Task: estimate the PET-OMat-S (machine-learned potential) result for Fe$_2$NiB$_3$ (space group Cmcm).
Answer: G$_{Hill}$ 140.3 GPa, aggregate Young's modulus Y (VRH) 356.0 GPa and Poisson's ratio (Hill) 0.269

Q: What does PET-OMat-S (machine-learned potential) give for PbCdSnSe$_3$ (space group Cm)?
A: The G$_{Hill}$ is 17.24 GPa, the aggregate Young's modulus Y (VRH) is 44.43 GPa, the highest Gamma-point phonon wavenumber of the calculated cell is 146.0 cm^-1, the Poisson's ratio (Hill) is 0.289, the longitudinal sound speed in the polycrystalline material is 2.914 km s⁻¹ and the S-wave velocity of the polycrystalline material is 1.588 km s⁻¹.

Task: estimate the PET-OMat-S (machine-learned potential) result for Nb2Mo2Se5S (space group Pm).
Answer: G$_{Hill}$ 36.11 GPa, aggregate Young's modulus Y (VRH) 90.05 GPa, highest Gamma-point phonon wavenumber of the calculated cell 319.5 cm^-1, enthalpy of mixing ΔH$_{mix}$ from the P21/m end members NbMoSe$_3$ and NbMoS$_3$ 26.97 meV/atom, Poisson's ratio (Hill) 0.247 and longitudinal sound speed in the polycrystalline material 3.969 km s⁻¹

Q: What does MACE-MPA-0 (machine-learned potential) give for AlGaB3N2P3 (space group Cm)?
A: The G$_{Hill}$ is 38.82 GPa, the aggregate Young's modulus Y (VRH) is 101.1 GPa and the highest Gamma-point phonon wavenumber of the calculated cell is 765.5 cm^-1.

Task: estimate the PET-OMat-S (machine-learned potential) result for AlB4N5 (space group R3m).
Answer: G$_{Hill}$ 251.5 GPa, aggregate Young's modulus Y (VRH) 592.2 GPa, elastic modulus C$_{11}$ 663.7 GPa, elastic modulus C$_{12}$ 141.4 GPa, elastic modulus C$_{13}$ 71.33 GPa and elastic modulus C$_{33}$ 863.5 GPa

Q: What does Stillinger-Weber (force field) give for Cd$_2$Zn$_3$S$_3$Se$_2$ (space group R3m)?
A: The G$_{Hill}$ is 35.46 GPa, the aggregate Young's modulus Y (VRH) is 91.64 GPa, the elastic modulus C$_{11}$ is 121.0 GPa, the elastic modulus C$_{12}$ is 49.65 GPa, the elastic modulus C$_{13}$ is 46.97 GPa and the elastic modulus C$_{33}$ is 132.0 GPa.

Task: estimate the PET-OMat-S (machine-learned potential) result for Ta3Ge2Si4 (space group C222).
Answer: G$_{Hill}$ 117.0 GPa and aggregate Young's modulus Y (VRH) 285.5 GPa

Task: estimate the DFT (PBE) result for BaSrZrTiO6 (space group Pmmm).
Answer: G$_{Hill}$ 93.41 GPa, aggregate Young's modulus Y (VRH) 234.0 GPa, Poisson's ratio (Hill) 0.253, longitudinal sound speed in the polycrystalline material 7.119 km s⁻¹, S-wave velocity of the polycrystalline material 4.095 km s⁻¹ and Debye temperature derived from elastic moduli 565.6 K

Task: estimate the SevenNet-0 (machine-learned potential) result for Mg6As2BiSb (space group Fmm2).
Answer: G$_{Hill}$ 17.21 GPa, aggregate Young's modulus Y (VRH) 45.08 GPa, highest Gamma-point phonon wavenumber of the calculated cell 267.5 cm^-1 and enthalpy of mixing ΔH$_{mix}$ from the Pmm2 end members Mg$_3$AsSb and Mg$_3$AsBi 1.610 meV/atom

Task: estimate the EAM (force field) result for Pd$_2$PtAu$_2$Ag (space group Amm2).
Answer: G$_{Hill}$ 40.52 GPa, aggregate Young's modulus Y (VRH) 112.6 GPa, highest Gamma-point phonon wavenumber of the calculated cell 171.7 cm^-1 and enthalpy of mixing ΔH$_{mix}$ from the Amm2 end members Pt$_3$Au$_2$Ag and Pd$_3$Au$_2$Ag 18.32 meV/atom

Q: What does Stillinger-Weber (force field) give for CdHg$_3$Se$_2$Te$_2$ (space group Cmm2)?
A: The G$_{Hill}$ is 17.95 GPa, the aggregate Young's modulus Y (VRH) is 47.73 GPa, the Poisson's ratio (Hill) is 0.329, the longitudinal sound speed in the polycrystalline material is 3.048 km s⁻¹, the S-wave velocity of the polycrystalline material is 1.538 km s⁻¹ and the Debye temperature derived from elastic moduli is 163.7 K.

Q: What does PET-MAD-S 1.6+D3(BJ) (machine-learned potential) give for Sb4Se3S3 (space group C2/m)?
A: The G$_{Hill}$ is 19.98 GPa, the aggregate Young's modulus Y (VRH) is 50.59 GPa, the highest Gamma-point phonon wavenumber of the calculated cell is 262.2 cm^-1 and the Poisson's ratio (Hill) is 0.266.

Task: estimate the MACE-MPA-0 (machine-learned potential) result for Zn$_4$SeTe$_3$ (space group Amm2).
Answer: G$_{Hill}$ 21.20 GPa, aggregate Young's modulus Y (VRH) 55.33 GPa and Poisson's ratio (Hill) 0.305

Q: What does PET-OMAD-S (machine-learned potential) give for PtPdSi (space group I-4m2) (remark: doubtful)?
A: The G$_{Hill}$ is 40.28 GPa, the aggregate Young's modulus Y (VRH) is 113.1 GPa, the elastic modulus C$_{11}$ is 255.1 GPa, the elastic modulus C$_{12}$ is 159.6 GPa, the elastic modulus C$_{13}$ is 173.6 GPa and the elastic modulus C$_{33}$ is 245.3 GPa.

Q: What does DFT (PBEsol) give for Tl$_2$ClBr (space group R-3m)?
A: The G$_{Hill}$ is 7.44 GPa, the aggregate Young's modulus Y (VRH) is 20.11 GPa, the elastic modulus C$_{11}$ is 32.82 GPa, the elastic modulus C$_{12}$ is 14.71 GPa and the elastic modulus C$_{13}$ is 20.47 GPa.

Q: What does PET-MAD-S 1.6 (machine-learned potential) give for Sn$_2$Si$_2$GeC$_3$ (space group Cm)?
A: The G$_{Hill}$ is 47.39 GPa, the aggregate Young's modulus Y (VRH) is 122.9 GPa and the highest Gamma-point phonon wavenumber of the calculated cell is 855.1 cm^-1.

Q: What does SevenNet-0 (machine-learned potential) give for Ta$_2$NbC$_3$ (space group I4/mmm)?
A: The G$_{Hill}$ is 132.7 GPa, the aggregate Young's modulus Y (VRH) is 348.0 GPa, the elastic modulus C$_{11}$ is 472.4 GPa, the elastic modulus C$_{12}$ is 292.2 GPa, the elastic modulus C$_{13}$ is 155.8 GPa and the elastic modulus C$_{33}$ is 615.3 GPa.

Task: estimate the PET-OMat-S+D3(BJ) (machine-learned potential) result for AlGaCl$_6$ (space group C2).
Answer: G$_{Hill}$ 11.15 GPa, aggregate Young's modulus Y (VRH) 28.24 GPa, highest Gamma-point phonon wavenumber of the calculated cell 388.7 cm^-1, enthalpy of mixing ΔH$_{mix}$ from the C2/m end members AlCl$_3$ and GaCl$_3$ 0.898 meV/atom and Poisson's ratio (Hill) 0.267

Q: What does SevenNet-0 (machine-learned potential) give for In$_2$Sn$_2$O$_6$IBr (space group Fmmm)?
A: The G$_{Hill}$ is 37.31 GPa, the aggregate Young's modulus Y (VRH) is 98.40 GPa, the highest Gamma-point phonon wavenumber of the calculated cell is 616.4 cm^-1 and the enthalpy of mixing ΔH$_{mix}$ from the Pmmm end members InSnO$_3$Br and InSnO$_3$I is 2.810 meV/atom.

Task: estimate the DFT (PBE) result for Al3GaSb4 (space group P-43m).
Answer: G$_{Hill}$ 29.26 GPa, aggregate Young's modulus Y (VRH) 73.24 GPa, enthalpy of mixing ΔH$_{mix}$ from the F-43m end members GaSb and AlSb 2.235 meV/atom, Poisson's ratio (Hill) 0.251, empirical-model Hv 4.419 GPa and longitudinal sound speed in the polycrystalline material 4.470 km s⁻¹

Q: What does DFT (PBE) give for ZnSiN$_2$ (space group P3m1)?
A: The G$_{Hill}$ is 91.84 GPa, the aggregate Young's modulus Y (VRH) is 232.8 GPa, the elastic modulus C$_{11}$ is 301.1 GPa, the elastic modulus C$_{12}$ is 113.0 GPa, the elastic modulus C$_{13}$ is 76.71 GPa and the elastic modulus C$_{33}$ is 365.3 GPa.

Q: What does MACE-MPA-0+D3(BJ) (machine-learned potential) give for SnSiGe$_2$O$_8$ (space group Imm2)?
A: The G$_{Hill}$ is 125.5 GPa, the aggregate Young's modulus Y (VRH) is 317.6 GPa, the highest Gamma-point phonon wavenumber of the calculated cell is 855.4 cm^-1, the enthalpy of mixing ΔH$_{mix}$ from the I41md end members SiGeO$_4$ and SnGeO$_4$ is 40.09 meV/atom, the Poisson's ratio (Hill) is 0.265 and the longitudinal sound speed in the polycrystalline material is 8.148 km s⁻¹.

Task: estimate the PET-OMat-S (machine-learned potential) result for Co2PtPdNi8 (space group Pm).
Answer: G$_{Hill}$ 84.02 GPa, aggregate Young's modulus Y (VRH) 220.2 GPa, highest Gamma-point phonon wavenumber of the calculated cell 273.6 cm^-1, Poisson's ratio (Hill) 0.311, longitudinal sound speed in the polycrystalline material 5.387 km s⁻¹ and S-wave velocity of the polycrystalline material 2.824 km s⁻¹

Q: What does SevenNet-l3i5 (machine-learned potential) give for HfTiZrNbO$_8$ (space group P2)?
A: The G$_{Hill}$ is 32.39 GPa, the aggregate Young's modulus Y (VRH) is 91.25 GPa, the highest Gamma-point phonon wavenumber of the calculated cell is 682.7 cm^-1, the enthalpy of mixing ΔH$_{mix}$ from the C222 end members Hf$_2$ZrNbO$_8$ and Ti$_2$ZrNbO$_8$ is 2.037 meV/atom, the Poisson's ratio (Hill) is 0.409 and the longitudinal sound speed in the polycrystalline material is 6.194 km s⁻¹.